Computed values

| compound | symmetry | case | theory | remark | result |
|---|---|---|---|---|---|
| wurtzite BiIn | - | - | HSE12s | doubtful: it includes the strain energy of another functional's geometry | structural energy difference relative to the P4/nmm form -42.69 meV atom⁻¹ |
| GaInSc₂LuN₅ | No. 44 | - | SevenNet-0+D3(BJ) (machine-learned potential) | - | VRH shear modulus G 96.11 GPa; Hill-averaged Young's modulus 246.8 GPa; largest normal-mode wavenumber at the simulation cell's Brillouin-zone center 590.4 cm-1; VRH Poisson's ratio 0.284; longitudinal sound velocity vl (polycrystalline) 6.540 km s⁻¹; S-wave velocity of the polycrystalline material 3.591 km s⁻¹ |
| CuZr₂As₄ | No. 115 | - | MACE-MPA-0 (machine-learned potential) | - | lowest q = 0 optical phonon frequency ν_opt (minus sign if imaginary) 82.61 cm-1 |
| Mg₃Hg₂S₄Se | No. 160 | - | PET-OMat-S (machine-learned potential) | - | lowest q = 0 optical phonon frequency ν_opt (minus sign if imaginary) 23.76 cm-1 |
| NiPtMoV | No. 47 | - | PET-OMat-S (machine-learned potential) | without LO-TO splitting | maximum zone-center phonon frequency (no LO-TO splitting) 233 cm-1 |
| CuFeSb | P4/nmm | - | DFT (PBEsol) | - | calculated bandgap 0.00 eV |
| BaPt2Zn2 | I4/mmm | at 3 GPa | DFT (PBEsol) | - | average volume per atom 19.7 Å3/atom |
| ZnIn₆GeN₈ | No. 111 | - | vdW-DF-C09 | doubtful: it includes the strain energy of another functional's geometry | formation energy from the elements -0.19 eV per atom |
| CdSn₃SSe₃ | No. 160 | - | HSE06 hybrid DFT | - | calculated minimum direct band gap 0.541 eV; direction-averaged hole mass mh (harmonic mean) 0.373 m_0 |
| InRh₂Fe | No. 123 | at 3 GPa | DFT (PBEsol) | without LO-TO splitting | maximum zone-center phonon frequency (no LO-TO splitting) 233 cm-1 |
| Cr3MnAl2 | P4mm | - | HSE06 hybrid DFT | - | lowest q = 0 optical phonon frequency ν_opt (minus sign if imaginary) 163.6 cm-1 |
| AuPtRuV | No. 47 | - | DFT (PBEsol) | - | formation energy from the elements -0.11 eV per atom |